First-principles data

Li2VO3 in No. 9, (010) slab, 8.5 Å slab / DFT-PBE / ionization energy: 4.6 eV
LiBiO3 in R-3c, (11-20) surface, 10.9 Å film / DFT-PBE / ionization energy: 7.3 eV